Computed values

With r2SCAN, we obtain for Mn4NiPt3 [I4/mmm] a mass that the first step takes up as F2 of 2.9 %.